DFT results

Crystal	Symmetry	System	Theory	Remark	Result
rutile TiO2	P42/mnm	Ir on Ti's site, charge +2, spin 3/2, about D2h symmetry, nucleus: O with 3 Ti at 1.93 to 2.00 Å, 3.5 Å from the atom with the most spin, mean of 4 alike	PBEsol on HSE06 geometries	-	isotropic part of the ¹⁷O hyperfine tensor -0.24 MHz; electron–nuclear dipolar coupling constant T for ¹⁷O (A∥ = A_iso + 2T) -0.73 MHz; local spin population from Voronoi analysis 0.012 electrons
ordered Ga0.25Al0.75P	P-43m, No. 215	interstitial chromium (Cr(i)), alloy with an ordered atomic arrangement	HSE06	a lower state may be missing; a less sure level; a charge may not be stable; this method missed its lab check on levels	luminescence band width at 300 K for capture of an electron by the defect with charge +2 0.25 eV
wurtzite AlN	P63mc, No. 186	boron substituting for aluminum neighboring magnesium substituting for aluminum (B(Al)–Mg(Al)), charge +1, Cs symmetry, local vibrational mode: the highest of 2, mainly a stretch of N-B	RPBE at r2SCAN's lattice	-	harmonic frequency 1050 1/cm
the third transition state in the aqueous cleavage of the Al-O bond of AlCl2(H2O)-OAl(OH)2(H2O) (a cluster model of Al2O3) by HF2⁻	-	3 further explicit waters, etchant at 1 mol/L, a path on which the metal first binds the new group; at this point: Al-O breaks	B3LYP-D4/C-PCM	-	Al–O distance to the leaving group 2.868 angstrom; imaginary frequency magnitude 70 1/cm